First-principles data

m-ZrO$_2$, $\mathrm{Cd_{Zr}}$, charge -1, spin 1/2, about C1 symmetry, nucleus: Zr with 7 O at 2.06 to 2.29 Å, 2.15 Å from the atom with the most spin by HSE06 hybrid DFT (remark: this charge is never the stable one) → quadrupole coupling eQVzz/h of ⁹¹Zr 27.2 MHz, field-gradient asymmetry η 0.48, net spin on the atom (in its Voronoi cell) -0.009 electrons, net s spin on the atom (in its PAW sphere) -0.002 electrons, net p spin on the atom (in its PAW sphere) -0.001 electrons, net d spin on the atom (in its PAW sphere) -0.007 electrons
ordered Hf$_{0.5}$Zr$_{0.5}$O$_2$ in Pc, #7, $\mathrm{Ta_{Hf}}$-$\mathrm{La_{Zr}}$ associate, polar orthorhombic phase, Hf and Zr in alternate (001) planes, charge +1, spin 1/2, about C1 symmetry, nucleus: Zr with 7 O at 2.02 to 2.27 Å, 2.12 Å from the atom with the most spin by HSE06 hybrid DFT (remark: a lower, rearranged state exists) → quadrupole coupling eQVzz/h of ⁹¹Zr 40.1 MHz, field-gradient asymmetry η 0.76, net spin on the atom (in its Voronoi cell) -0.013 electrons, net s spin on the atom (in its PAW sphere) -0.003 electrons, net d spin on the atom (in its PAW sphere) -0.010 electrons